Computed values

| compound | space group | functional | rigidity modulus [GPa] | Young's modulus E [GPa] | Poisson's coefficient ν | density [g/cc] | bulk modulus [GPa] | universal anisotropy index A^U |
|---|---|---|---|---|---|---|---|---|
| Ba$_{2}$Si | Fm$\bar{3}$m, cubic | DFT (r2SCAN) | 12.2 | 30.9 | 0.27 | 3.94 | 22.5 | 1.1 |